First-principles data

| crystal | case | functional | remark | harmonic vibrational wavenumber ν̃ [1/cm] |
|---|---|---|---|---|
| hydroxylated α-cristobalite SiO2(101) (single silanols, 4.9 OH/nm²) | band of the bend of OH bonded to Si (mixed with the bend of CH bonded to two C and Hf; one mode per cell) at the reacting site after the step O-Hf(C5H5)2Cl* + H2O → O-Hf(C5H5)2(OH)* + HCl (earlier: HfCp2Cl2 binds at O-H and loses Cl as HCl), cell area 1.6 nm² | r2SCAN+rVV10 | such values missed their lab check in r2SCAN+rVV10; the product may have lower forms | 1113 |
| InGaZnO4 (amorphous, surface OH: 6.9 nm⁻²) | band of the Ga-O stretch of O bonded to Ga and Mo (mixed with the Mo-O stretch of O bonded to Ga and Mo; one mode per cell) at the reacting site after the step O-H* + MoO2Cl2 → O-MoO2Cl* + HCl, cell area 1.2 nm² | PBEsol | such values missed their lab check in r2SCAN+rVV10; one small patch, and a learned potential made the glass; the product may have lower forms; less sure, as it couples to atoms that were held | 478 |
| otherwise H-covered Si(110) | band of the Ge-H stretch of GeH bonded to Ge and two Si (one mode per cell) at the reacting site after the step GeH4(g) → GeH3* + H* (at two bonded surface atoms (bare Ge and bare Ge)), 1.3 nm² cell | PBEsol | the product may have lower forms | 1997 |